When Ir1 Ni2 W1 [I-4m2, no. 119] is calculated with r²SCAN, the W 5d PDOS at EF (states/eV/W atom) is 0.70, the Ni 3d PDOS at EF (states/eV/Ni atom) is 0.55 and the Ir 5d PDOS at EF (states/eV/Ir atom) is 0.41.
We ran r²SCAN on Ca1 Co1 N1 P1 [P4/nmm, no. 129] and found that its Ca 3d PDOS at EF (states/eV/Ca atom) is 0.098, its Co 3d PDOS at EF (states/eV/Co atom) is 0.44, its P 3p PDOS at EF (states/eV/P atom) is 0.16 and its N 2p PDOS at EF (states/eV/N atom) is 0.15.
When Au4 Nb1 [I4/mmm, no. 139] is calculated with r²SCAN, the Nb 4d PDOS at EF (states/eV/Nb atom) is 1.20 and the Au 5d PDOS at EF (states/eV/Au atom) is 0.12.
When Co1 In1 S3 Ta1 [P21/m, no. 11] is calculated with r²SCAN, the Co 3d PDOS at EF (states/eV/Co atom) is 0.40, the In 5s PDOS at EF (states/eV/In atom) is 0.014, the In 5p PDOS at EF (states/eV/In atom) is 0.071, the Ta 5d PDOS at EF (states/eV/Ta atom) is 0.46 and the S 3p PDOS at EF (states/eV/S atom) is 0.055.
We ran r²SCAN on Au9 Ba4 In13 [P-6m2, no. 187] and found that its Ba 5d PDOS at EF (states/eV/Ba atom) is 0.50, its Au 5d PDOS at EF (states/eV/Au atom) is 0.087, its In 5s PDOS at EF (states/eV/In atom) is 0.078 and its In 5p PDOS at EF (states/eV/In atom) is 0.44.
When Hf2Sn [Pnma] is calculated with r²SCAN, the Hf 5d PDOS at EF (states/eV/Hf atom) is 0.84, the Sn 5s PDOS at EF (states/eV/Sn atom) is 0.010 and the Sn 5p PDOS at EF (states/eV/Sn atom) is 0.13.
When Al5 Pt3 Zr2 [Cmc21, no. 36] is calculated with r²SCAN, the Zr 4d PDOS at EF (states/eV/Zr atom) is 0.79, the Pt 5d PDOS at EF (states/eV/Pt atom) is 0.15 and the Al 3p PDOS at EF (states/eV/Al atom) is 0.24.
When Sc2Zr4In3 [C2/m] is calculated with r²SCAN, the Sc 3d PDOS at EF (states/eV/Sc atom) is 0.80, the Zr 4d PDOS at EF (states/eV/Zr atom) is 0.89, the In 5s PDOS at EF (states/eV/In atom) is 0.022 and the In 5p PDOS at EF (states/eV/In atom) is 0.22.
When Ag1 Cu1 N1 Sr2 [P4/mmm, no. 123] is calculated with r²SCAN, the Sr 4d PDOS at EF (states/eV/Sr atom) is 0.51, the Cu 3d PDOS at EF (states/eV/Cu atom) is 0.11, the Ag 4d PDOS at EF (states/eV/Ag atom) is 0.018 and the N 2p PDOS at EF (states/eV/N atom) is 0.21.
When titanium monoaluminide [Cmcm, no. 63] is calculated with r²SCAN, the Ti 3d PDOS at EF (states/eV/Ti atom) is 1.17 and the Al 3p PDOS at EF (states/eV/Al atom) is 0.17.
When CrAlGe [Fdd2] is calculated with r²SCAN, the Cr 3d PDOS at EF (states/eV/Cr atom) is 0.79, the Al 3p PDOS at EF (states/eV/Al atom) is 0.14, the Ge 4s PDOS at EF (states/eV/Ge atom) is 0.039 and the Ge 4p PDOS at EF (states/eV/Ge atom) is 0.11.
When Ag4 La1 Sc3 [P4/mmm, no. 123] is calculated with r²SCAN, the La 5d PDOS at EF (states/eV/La atom) is 0.97, the La 4f PDOS at EF (states/eV/La atom) is 0.12, the Sc 3d PDOS at EF (states/eV/Sc atom) is 0.99 and the Ag 4d PDOS at EF (states/eV/Ag atom) is 0.057.
We ran r²SCAN on Y2SeS [R3m] and found that its Y 4d PDOS at EF (states/eV/Y atom) is 0.20, its Se 4p PDOS at EF (states/eV/Se atom) is 0.015 and its S 3p PDOS at EF (states/eV/S atom) is 0.014.
We ran r²SCAN+rVV10 on CsPuVS4 [P21/m] and found that its Pu 6d PDOS at EF (states/eV/Pu atom) is 0.11, its Pu 5f PDOS at EF (states/eV/Pu atom) is 0.75, its V 3d PDOS at EF (states/eV/V atom) is 0.95 and its S 3p PDOS at EF (states/eV/S atom) is 0.092.
We ran r²SCAN+rVV10 on Sr6RhPd [C2/m] and found that its Sr 4d PDOS at EF (states/eV/Sr atom) is 0.54, its Rh 4d PDOS at EF (states/eV/Rh atom) is 0.11 and its Pd 4d PDOS at EF (states/eV/Pd atom) is 0.034.
We ran r²SCAN on SrMgGa2 [Pnma] and found that its Sr 4d PDOS at EF (states/eV/Sr atom) is 0.48, its Ga 4s PDOS at EF (states/eV/Ga atom) is 0.028 and its Ga 4p PDOS at EF (states/eV/Ga atom) is 0.49.
We ran r²SCAN on ordered Hf0.25Zr0.75V2 [R3m, no. 160] and found that its Hf 5d PDOS at EF (states/eV/Hf atom) is 1.43, its Zr 4d PDOS at EF (states/eV/Zr atom) is 1.34 and its V 3d PDOS at EF (states/eV/V atom) is 1.16.
We ran r²SCAN on Ta1 W1 [Cmmm, no. 65] and found that its Ta 5d PDOS at EF (states/eV/Ta atom) is 0.74 and its W 5d PDOS at EF (states/eV/W atom) is 0.54.
We ran r²SCAN on Pt2Bi [C2/m] and found that its Pt 5d PDOS at EF (states/eV/Pt atom) is 0.48, its Bi 6s PDOS at EF (states/eV/Bi atom) is 0.040 and its Bi 6p PDOS at EF (states/eV/Bi atom) is 0.36.
When Ge1 La4 Te3 [Cmmm, no. 65] is calculated with r²SCAN+rVV10, the La 5d PDOS at EF (states/eV/La atom) is 0.62, the La 4f PDOS at EF (states/eV/La atom) is 0.10, the Ge 4s PDOS at EF (states/eV/Ge atom) is 0.002, the Ge 4p PDOS at EF (states/eV/Ge atom) is 0.11, the Te 5s PDOS at EF (states/eV/Te atom) is 0.002 and the Te 5p PDOS at EF (states/eV/Te atom) is 0.062.
We ran r²SCAN on Ca2 O6 Ru1 Zr1 [P21/c, no. 14] and found that its Ca 3d PDOS at EF (states/eV/Ca atom) is 0.008, its Zr 4d PDOS at EF (states/eV/Zr atom) is 0.036, its Ru 4d PDOS at EF (states/eV/Ru atom) is 0.67 and its O 2p PDOS at EF (states/eV/O atom) is 0.047.
We ran r²SCAN on Au2 Pt1 [P-3m1, no. 164] and found that its Pt 5d PDOS at EF (states/eV/Pt atom) is 0.71 and its Au 5d PDOS at EF (states/eV/Au atom) is 0.086.
When Mg2NiAg [P4/mmm] is calculated with r²SCAN, the Ni 3d PDOS at EF (states/eV/Ni atom) is 0.40 and the Ag 4d PDOS at EF (states/eV/Ag atom) is 0.030.
When La3Ru3Al [Cmcm] is calculated with r²SCAN, the La 5d PDOS at EF (states/eV/La atom) is 0.45, the La 4f PDOS at EF (states/eV/La atom) is 0.049, the Ru 4d PDOS at EF (states/eV/Ru atom) is 0.59 and the Al 3p PDOS at EF (states/eV/Al atom) is 0.33.
When Al1 Cr1 O6 Pt1 [P42nm, no. 102] is calculated with r²SCAN, the Pt 5d PDOS at EF (states/eV/Pt atom) is 0.10, the Al 3p PDOS at EF (states/eV/Al atom) is 0.004, the Cr 3d PDOS at EF (states/eV/Cr atom) is 0.26 and the O 2p PDOS at EF (states/eV/O atom) is 0.069.
When Ag3 Al4 [R-3m, no. 166] is calculated with r²SCAN, the Ag 4d PDOS at EF (states/eV/Ag atom) is 0.048 and the Al 3p PDOS at EF (states/eV/Al atom) is 0.27.
When Ag1 Au1 Ge2 La1 [I-4m2, no. 119] is calculated with r²SCAN, the La 5d PDOS at EF (states/eV/La atom) is 0.40, the La 4f PDOS at EF (states/eV/La atom) is 0.092, the Ag 4d PDOS at EF (states/eV/Ag atom) is 0.059, the Au 5d PDOS at EF (states/eV/Au atom) is 0.075, the Ge 4s PDOS at EF (states/eV/Ge atom) is 0.029 and the Ge 4p PDOS at EF (states/eV/Ge atom) is 0.25.
We ran r²SCAN on ThB4 [P4/mbm] and found that its Th 6d PDOS at EF (states/eV/Th atom) is 0.26, its Th 5f PDOS at EF (states/eV/Th atom) is 0.34 and its B 2p PDOS at EF (states/eV/B atom) is 0.099.
When Cd1 Rb3 Sn4 [Pmmn, no. 59] is calculated with r²SCAN, the Cd 4d PDOS at EF (states/eV/Cd atom) is 0.004, the Sn 5s PDOS at EF (states/eV/Sn atom) is 0.029 and the Sn 5p PDOS at EF (states/eV/Sn atom) is 0.41.
We ran r²SCAN on C3 Cr2 Ho2 [C2/m, no. 12] and found that its Ho 5d PDOS at EF (states/eV/Ho atom) is 0.28, its Cr 3d PDOS at EF (states/eV/Cr atom) is 0.89 and its C 2p PDOS at EF (states/eV/C atom) is 0.081.
We ran r²SCAN on LaPd3Rh4O12 [Im-3] and found that its La 5d PDOS at EF (states/eV/La atom) is 0.049, its La 4f PDOS at EF (states/eV/La atom) is 0.023, its Pd 4d PDOS at EF (states/eV/Pd atom) is 0.70, its Rh 4d PDOS at EF (states/eV/Rh atom) is 0.97 and its O 2p PDOS at EF (states/eV/O atom) is 0.29.
We ran r²SCAN on Sc4SnBiN [Cmcm] and found that its Sc 3d PDOS at EF (states/eV/Sc atom) is 0.72, its Sn 5s PDOS at EF (states/eV/Sn atom) is 0.007, its Sn 5p PDOS at EF (states/eV/Sn atom) is 0.11, its Bi 6s PDOS at EF (states/eV/Bi atom) is 0.006, its Bi 6p PDOS at EF (states/eV/Bi atom) is 0.062 and its N 2p PDOS at EF (states/eV/N atom) is 0.030.